crystal, symmetry, case, theory, remark, result
weberite-type Ag2Te2O7, -, -, HSE06 + SOC, "The holes are so heavy that they may hop rather than move in bands, which the calculation assumes", undoped Seebeck coefficient α at 600 K (scattering rate ∝ DOS) -533 μV K⁻¹; undoped Seebeck coefficient α at 900 K (scattering rate ∝ DOS) -354 μV K⁻¹
HfCo4Cu, F-43m, -, r²SCAN, -, universal anisotropy 0.23
V3TeBr4Cl3, P1, -, HSE06, -, calculated E_gap 1.93 eV
Ba4AuGa, C2/c, Mössbauer hyperfine parameters of 197Au, r²SCAN, -, quadrupole splitting ΔEQ of Au 2.32 mm/s; gold electric field gradient (Vzz) 19.3 ×10²¹ V/m²; asymmetry parameter η of the Au EFG tensor 0.93
Y2CoFeO6, C2/m, -, r2SCAN+U, -, energy separation between the spin-up and spin-down valence band maxima 0.34 eV; fully spin-polarised energy range at the bottom of the conduction band 0.54 eV
TlHoSe2, R-3m, electron carriers, HSE06, -, "Seebeck coefficient (1e+18 cm⁻³ doping, 600 K) -702 μV K⁻¹; Seebeck coefficient (1e+19 cm⁻³ doping, 600 K) -504 μV K⁻¹; Seebeck coefficient (1e+20 cm⁻³ doping, 600 K) -310 μV K⁻¹; Seebeck coefficient (1e+21 cm⁻³ doping, 600 K) -140 μV K⁻¹"
Ca2CoPt4Ge3, P-4m2, -, r²SCAN, -, Co quadrupolar coupling constant CQ (absolute value) 13.2 MHz; highest Co NQR frequency 2.82 MHz
LuNbO4 (lutetium orthoniobate), P2/c, Nb self-interstitial, r2SCAN with HSE06 band edges, -, (5+/4+) level relative to the valence band maximum 1.82 eV; (5+/4+) level's depth below the conduction band minimum 3.15 eV; (4+/3+) level relative to the valence band maximum 2.51 eV; (4+/3+) level's depth below the conduction band minimum 2.46 eV; (3+/2+) level relative to the valence band maximum 3.15 eV; (3+/2+) level's depth below the conduction band minimum 1.82 eV
Cr2NiRh, Pmmn, -, r2SCAN + SOC, -, m_orb(Cr) for M ∥ b 0.003 Bohr magnetons; chromium orbital moment m_orb for S ∥ a 0.001 Bohr magnetons
polar orthorhombic hafnium dioxide, Pca21, vanadium-for-Hf substitution, r2SCAN with HSE06 band edges, further charges may be stable, "ZPL position for electron capture by a center of charge 0 3.32 eV; dFC (electron capture, initial charge state 0) 1.35 eV; mean phonon energy ħω for electron capture at q = 0 68 meV; S (Huang–Rhys, lower bound) for e⁻ capture at q = 0 19.9; classical CC-diagram barrier to nonradiative electron trapping by a defect of charge 0 0.73 eV; PL peak position for radiative electron capture by the 0 charge state 1.98 eV"
Cs3TlV2Cl9, C2/m, -, r2SCAN+U+rVV10, -, AFM–PM transition temperature TN 9.4 K
BiIrCl6, C2, Mössbauer hyperfine parameters of 193Ir, r2SCAN+rVV10, -, quadrupole splitting ΔEQ of Ir -0.36 mm/s; iridium electric field gradient (Vzz) -2.09 ×10²¹ V/m²; asymmetry parameter η of the Ir EFG tensor 0.80